Calculated properties

HSE run on LaZnSnH (P3m1) finished: theoretical minimum vertical gap between the valence and conduction bands = 0.87 eV, ρ = 6.80 g/cm^3, E_hull (compound itself excluded from the hull) = -59 meV atom⁻¹
Boltzmann equation in r2SCAN+rVV10, with Pd's mass set to 195.1 run on CuPd2O3 (Cccm), temperature: 300, mass of: Pd, mass: 195.1 finished: mean phonon Γ/ω at 300 K (r2SCAN BTE, atomic mass of one species altered) = 0.48 %, share of κ_lat due to interband phonon tunnelling at 300 K (r2SCAN, Boltzmann equation, mass substitution on one element) = 0.44 %, four-phonon scattering fraction for heat-carrying modes at 300 K from the Boltzmann transport equation with r2SCAN and an altered atomic mass for one element = 8.5 %, κ-weighted median phonon MFP at 300 K with mass substitution on one element (Boltzmann transport, r2SCAN meta-GGA) = 203.1 nm
HSE run on Si4TeS2 (Pmn21) finished: theoretical minimum vertical gap between the valence and conduction bands = 0.91 eV
r²SCAN run on HfZr5N6 (C2/m) finished: atomic volume = 12 Å^3/atom
G₀W₀@r2SCAN (with r2SCAN's spin-orbit coupling added) run on SnO2 (Pbcn) finished: theoretical smallest direct gap from G0W0 with spin-orbit coupling = 3.57 eV, theoretical energy difference between the lowest direct and fundamental quasiparticle gaps (G₀W₀ including spin–orbit coupling) = 0.00 eV
r2SCAN+rVV10 run on Sr3SnI2 (Fddd) finished: bulk modulus B0 = 21 GPa
r²SCAN run on Hf2PbB (P63/mmc) finished: net magnetic moment μ = 0.0 Bohr magnetons per atom
a thermal average over PBEsol's bands (fitted to HSE06's) run on AlGeSe3 (R-3), carriers: electrons finished: m*_cond (electrons, HSE06 bands) = 0.170 m₀